1. pristine Cu(111) compared to a-SiO2 with a surface OH density of 4.1 per nm², initial uptake of tetraisopropoxohafnium after the inhibitor bis(dimethylamino)dimethylsilane (100 Pa; a full layer wherever it stays), precursor gas at 10 Pa: transition-state theory on rev-vdW-DF2//r2SCAN+rVV10 (no better than guessing on published processes) (remark: this method missed its lab check on sticking probabilities; first steps on ideal surfaces, not a film's selectivity; one patch of a glass that a learned potential made; the limits are for a further step that takes 1 s or no time; the slab has a lower form; this approach missed its lab check on selectivity; uptake on Cu(111) may be too high; uptake on SiO2 may be too high) lower limit of log10 of the uptake rate on Cu(111) over that on SiO2 (150 °C) 7.6, lower limit of log10 of the uptake rate on Cu(111) over that on SiO2 (250 °C) 6.3, upper limit of log10 of the uptake rate on Cu(111) over that on SiO2 (150 °C) 10.4, upper limit of log10 of the uptake rate on Cu(111) over that on SiO2 (250 °C) 9.4